Simulation summary

Formula; Symmetry; Functional; Result
In7 Ni5 Sc1; Imm2; r2SCAN; "partial DOS of Sc 3d states at E_F per eV and Sc atom 1.11; partial DOS of Ni 3d states at E_F per eV and Ni atom 0.79; partial DOS of In 5s states at E_F per eV and In atom 0.050; partial DOS of In 5p states at E_F per eV and In atom 0.27"
Ca2Ni2Ir; C2/c; r2SCAN; "partial DOS of Ca 3d states at E_F per eV and Ca atom 0.17; partial DOS of Ni 3d states at E_F per eV and Ni atom 0.68; partial DOS of Ir 5d states at E_F per eV and Ir atom 0.79"
Se3 Si1 Te3 Y8; R-3m; r2SCAN+rVV10; "partial DOS of Y 4d states at E_F per eV and Y atom 0.73; partial DOS of Si 3p states at E_F per eV and Si atom 0.058; partial DOS of Te 5s states at E_F per eV and Te atom 0.005; partial DOS of Te 5p states at E_F per eV and Te atom 0.083; partial DOS of Se 4p states at E_F per eV and Se atom 0.055"
Nb5Ga2As; I4/mcm; r2SCAN; "partial DOS of Nb 4d states at E_F per eV and Nb atom 0.36; partial DOS of Ga 4s states at E_F per eV and Ga atom 0.003; partial DOS of Ga 4p states at E_F per eV and Ga atom 0.054; partial DOS of As 4s states at E_F per eV and As atom 0.006; partial DOS of As 4p states at E_F per eV and As atom 0.033"